Calculated properties

vacuum-separated Hf0.5Zr0.5O2 (110) slab containing 8 cation planes and constructed from the non-centrosymmetric orthorhombic structure (space group Pca2_1), polar axis c, Hf and Zr in alternate planes, at -1.5% biaxial strain, bare | r²SCAN+rVV10 (remark: not checked against measurements) | mean cation Bader charge in cation layer 1 (counted from the surface, mean of both faces): 2.58 e | mean cation Bader charge in cation layer 2 (counted from the surface, mean of both faces): 2.65 e | mean cation Bader charge in cation layer 3 (counted from the surface, mean of both faces): 2.67 e | mean cation Bader charge in cation layer 4 (counted from the surface, mean of both faces): 2.67 e